Within r²SCAN on HSE06 geometries, a palladium atom occupying a hafnium lattice site (Pd_{Hf}) in monoclinic hafnium oxide (charge +1, spin 1/2, about C1 symmetry, nucleus: Pd with 6 O at 1.94 to 2.11 Å, part of the defect, 2.01 Å from the atom with the most spin) is found to have a ∫(ρ↑ − ρ↓) dV over the atom's Voronoi cell of 0.098 electrons.

Ga on Si's site next to interstitial C in 4H-SiC [P63mc] (4H polytype, charge 0, spin 1/2, on the quasi-cubic site of Si, about Cs symmetry, nucleus: Si with 4 C at 1.86 to 1.90 Å, 3.27 Å from the atom with the most spin, mean of 2 alike) was studied in r²SCAN on HSE06 geometries, where its ∫(ρ↑ − ρ↓) dV over the atom's Voronoi cell equals 0.006 electrons.